compound; space group; case; method; remark; result
Al6SbP2As3; Cm; -; DFT (PBEsol); doubtful; m_h* (harmonic average over directions) 0.264 m0
Na2Li2TeSe; R3m; Zn replacing Na (next to 6 Li, 1 Se and 3 Te), dopant: Zn, 12.5%; PBE0; doubtful; "total magnetic moment per cell 0.000 Bohr magnetons; largest local magnetic moment (spin contribution) 0.000 Bohr magnetons"
Ge2SeS; -; sheet; DFT (LDA); -; "average nearest-neighbor distance 2.427 angstrom; thickness excluding van der Waals radii 2.662 angstrom; a-axis length 5.513 angstrom; cell length b 5.524 angstrom; average bond length from Se to its 5 closest atoms 2.717 angstrom; average bond length from S to its 5 closest atoms 2.684 angstrom"
In2GaAlO6; Cm; -; DFT (r2SCAN); doubtful; m_h* (harmonic average over directions) 0.999 m0